Calculated properties

crystal & case & theory & remark & thermochemical threshold at 0 K [eV] \\
\hline
the gas-phase dissociative electron attachment e⁻ + GeCl2(NH3) → GeCl(NH3) + Cl⁻ & - & B2GP-PLYP-D3(BJ)//ωB97X-D3(BJ) & not checked against measurements & 0.62 \\
the gas-phase ion-pair formation e⁻ + SeF6 → SeF5⁺ + F⁻ + e⁻ & - & B2GP-PLYP-D3(BJ)//ωB97X-D3(BJ) & not checked against measurements & 11.09 \\
dissociative electron ionisation of an isolated CH3CCl3 molecule giving neutral CCl3CH2, H⁺ and 2 outgoing electrons & parent molecule: 1,1,1-trichloroethane & CCSD(T)//ωB97X-D3(BJ) & - & 18.00 \\
reaction MoH(CO)2(g) + e⁻ → MoH(CO)⁻(g) + CO(g) & - & PBE0-D3(BJ)//ωB97X-D3(BJ) & not checked against measurements; a ground state's spin is unsure & 0.82 \\
gas-phase dissociative ionization e⁻ + SnCl3(NMe2) → SnCl3 + NMe2⁺ + 2 e⁻ & - & PBE0-D3(BJ)//ωB97X-D3(BJ) & not checked against measurements; a ground state's spin is unsure; the ion is taken intact, though it has a lower isomer & 11.01 \\
gas-phase dissociative ionization e⁻ + SiH2Ph → SiH2⁺ + Ph + 2 e⁻ & - & r2SCAN-D4//ωB97X-D3(BJ) & not checked against measurements & 12.28 \\
gas-phase dissociative ionization e⁻ + ZnMe(NHMe) → Zn(NHMe)⁺ + CH3 + 2 e⁻ & - & PBE0-D3(BJ)//ωB97X-D3(BJ) & not checked against measurements; a ground state's spin is unsure & 10.77 \\
gas-phase DI channel e⁻ + SFCl → 2e⁻ + SCl⁺ + F & - & PBE0-D3(BJ)//ωB97X-D3(BJ) & not checked against measurements & 12.96 \\
reaction BF3(OH2)(g) + e⁻ → BF2(OH2)⁺(g) + F⁻(g) + e⁻ & - & r2SCAN-D4//ωB97X-D3(BJ) & not checked against measurements & 9.80 \\
dissociative electron attachment to gas-phase GaO producing Ga⁻ and O & - & CCSD(T)//ωB97X-D3(BJ) & not checked against measurements; an atom's spin-orbit lowering may be too small & 3.88 \\
dissociative electron attachment to gas-phase ClF4 yielding F⁻ and ClF3 & - & B2GP-PLYP-D3(BJ)//ωB97X-D3(BJ) & not checked against measurements & -2.89 \\
dissociative electron attachment to gas-phase AsOF yielding F⁻ and AsO & - & ωB97M-V//ωB97X-D3(BJ) & not checked against measurements & 1.51 \\